DFT results

r2SCAN run on Sc1 Zr2 [No. 63] finished: mean interband ε2 from 800 to 2500 nm = 40
r2SCAN run on Co1 Er1 Si2 [No. 63] finished: mean interband ε2 from 800 to 2500 nm = 24
r2SCAN run on Al1 Ge1 Sr1 Zn2 [No. 44] finished: mean interband ε2 from 800 to 2500 nm = 14
r2SCAN run on Sc1 Ti2 V1 [No. 123] finished: mean interband ε2 from 800 to 2500 nm = 29